We ran r²SCAN on ZrNbC$_2$ (space group R-3m) and found that its states at the Fermi level is 0.31 per eV per atom. When YRhIn$_4$Ga (space group P4/mmm) is calculated with r²SCAN, the states at the Fermi level is 0.32 per eV per atom.